First-principles data

compound & functional & remark & result \\
\hline
conversion of adsorbed CHC(CF$_3$)O and adsorbed oxygen into adsorbed CC(CF$_3$)O and adsorbed OH on Ru(0001) & harmonic transition-state theory on optB88-vdW//rev-vdW-DF2 & the same calculation in rev-vdW-DF2 missed its lab check on barriers & lg(k$_f$/s⁻¹) at 200 °C, site-normalised, unit coverages -2.9; lg(k$_f$/s⁻¹) at 300 °C, site-normalised, unit coverages 0.0; lg(k$_f$/s⁻¹) at 400 °C, site-normalised, unit coverages 2.0; common logarithm of the rate constant of the back reaction in s⁻¹ per site, at 300 °C and unit coverages 4.6 \\
conversion of adsorbed MoOF$_4$ and adsorbed aluminum into adsorbed MoOF$_3$ and adsorbed AlF on Mo(110) & harmonic transition-state theory on RPBE//rev-vdW-DF2 & - & lg(k$_f$/s⁻¹) at 200 °C, site-normalised, unit coverages 10.2; lg(k$_f$/s⁻¹) at 300 °C, site-normalised, unit coverages 10.7; lg(k$_f$/s⁻¹) at 400 °C, site-normalised, unit coverages 11.0; common logarithm of the rate constant of the back reaction in s⁻¹ per site, at 300 °C and unit coverages -5.8 \\
the reaction CF3CO* → CF2CO* + F* on Rh(211) & harmonic transition-state theory on optB88-vdW//rev-vdW-DF2 & the same calculation in rev-vdW-DF2 missed its lab check on barriers & log10 of the forward rate coefficient in s⁻¹ at 200 °C 3.3; log10 of the forward rate coefficient in s⁻¹ at 300 °C 4.9; log10 of the forward rate coefficient in s⁻¹ at 400 °C 6.1; common logarithm of the rate constant of the back reaction in s⁻¹ per site, at 300 °C and unit coverages -1.1 \\